First-principles data

At the r²SCAN level, NiRhB (No. 43) shows a mean atomic volume of 11 Å^3/atom.
At the r2SCAN+rVV10 level, RhV3S8 (C2) shows a mean atomic volume of 18 Å^3/atom.